wurtzite InN [P63mc], Si substituting for N, 1 in 18 / PBEsol+D3 (remark: doubtful: it includes the strain energy of another functional's geometry) / energy of substitution 3.39 eV
In3GaTe2Se2 [No. 156], I_Te (next to 3 Ga), on 1 of 8 sublattice sites / PET-OMat-S+D3(BJ) (machine-learned potential) / energy of substitution 0.01 eV